First-principles data

## tetragonal rutile tin dioxide, tin-site vanadium, net charge +1 e
DFT-r2SCAN results
V–O interatomic distance (4 closest O neighbours): 1.90 angstrom
V–O stretching force constant for the 4 nearest O neighbors: 3.3 eV/Å²
5th to 6th shortest V–O interatomic distance: 1.95 angstrom
V–O stretching force constant for the 5th to 6th nearest O atoms: 1.0 eV/Å²

## ZnInGaO4 [R3m], V on Zn's site, ordered model, charge +3
DFT-PBEsol results
remark: its small supercell probably lowers the symmetry
V–O interatomic distance (3 closest O neighbours): 1.75 angstrom
V–O stretching force constant for the 3 nearest O neighbors: 20.7 eV/Å²
d(V–O) for the 4th nearest O atom: 1.77 angstrom
spring constant along the line from vanadium to the 4th closest oxygen atom: 16.1 eV/Å²
d(V–O) for the 5th nearest O atom: 2.39 angstrom
spring constant along the line from vanadium to the 5th closest oxygen atom: -2.3 eV/Å²